Crystal  Case  Functional  Remark  Result
near-interfacial V_O defect with one F atom added, a-HfO₂ on a-SiO₂, model #2  0.3 Å from interface 1 on the amorphous HfO₂ side  HISS  one site in one model; not checked against measurements  binding energy of F relative to a free F atom (positive if bound), charge state +1 before and after binding 6.97 eV; detachment energy of fluorine as a free atom when the Fermi level lies at the conduction band edge of amorphous HfO₂ 3.88 eV
an N dangling bond (backed by three Ga) with added F near the interface of SiO2 on the polar faces of GaN  1.0 Å into the GaN from interface 2, the N face, (000-1), of GaN against SiO2  r²SCAN  one site in one model; the site was built around H, so may be tight; a lower structure may be missing; the passivant doesn't stay bonded at the defect; the defect moves or rebonds away from this site; not checked against measurements  binding energy of F relative to a free F atom (positive if bound), charge state -1 before and after binding 2.19 eV; E_b vs. free F atom (E_F = E_v + E_g/2 in GaN, > 0 if bound) 2.19 eV; F binding energy E_b (free-atom reference, positive if bound, E_F at the GaN CBM) 2.83 eV
O vacancy with added F near the Al₂O₃/As-terminated In₀.₅Ga₀.₅As(001) interface  in amorphous Al₂O₃, 1.8 Å from interface 1, where the upper (001) face of In₀.₅Ga₀.₅As, terminated by As, meets Al₂O₃  HISS  one site in one model; not checked against measurements  binding energy of F relative to a free F atom (positive if bound), charge state 0 before and after binding 5.84 eV; binding energy of F relative to a free F atom (positive if bound), charge state -1 before and after binding 6.78 eV; binding energy with respect to free atomic fluorine (positive if favorable) for a Fermi level at the In₀.₅Ga₀.₅As valence band edge 6.59 eV; E_b vs. free F atom (E_F = E_v + E_g/2 in In₀.₅Ga₀.₅As, > 0 if bound) 6.18 eV; F binding energy E_b (free-atom reference, positive if bound, E_F at the In₀.₅Ga₀.₅As CBM) 6.16 eV
an O vacancy with added F near the interface of amorphous HfO2 on amorphous Al2O3  1.9 Å into the amorphous HfO2 from interface 1  HISS  one site in one model; the defect moves or rebonds away from this site; a lower structure may be missing; a nearby site is lower; a lower state of another sort isn't counted; not checked against measurements  binding energy with respect to atomic F (positive = exothermic binding) at E_F = E_V of amorphous HfO₂ 0.99 eV; fluorine binding energy (positive when bound, relative to the free atom) for a midgap Fermi level in amorphous HfO₂ 4.17 eV
O vacancy with added F near the amorphous Al₂O₃/amorphous SiO₂ interface  2.6 Å from interface 1 on the amorphous Al₂O₃ side  HSE  one site in one model; not checked against measurements  binding energy of F relative to a free F atom (positive if bound), charge state +1 before and after binding 6.61 eV; binding energy of F relative to a free F atom (positive if bound), charge state 0 before and after binding 5.42 eV
F-decorated V_N near the interface between Si₃N₄ and the polar GaN surfaces  distance from interface 1 1.4 Å, within GaN, (0001) Ga-face in contact with Si₃N₄  HSE  one site in one model; a lower state of another sort isn't counted; not checked against measurements  F binding energy E_b (free-atom reference, positive if bound, E_F at the GaN CBM) 4.30 eV